Calculated properties

We ran DFT-r2SCAN on a neutral Si vacancy (next to 4 Si, 3 Ti and 1 Zr) in ZrTi3Si8 [Amm2] (36-atom cell, from the pure elements) and found that its defect formation energy is 1.26 eV.